Computed values

## Cr₅Lu₇O₁₈ (space group #14), compare: mixture
PBEsol against the same mixture results
energy in PBEsol above the mixture of its competing phases: 39 meV per atom

## F₆PdZr (space group #148), compare: mixture
PBEsol against the same mixture results
energy in PBEsol above the mixture of its competing phases: 43 meV per atom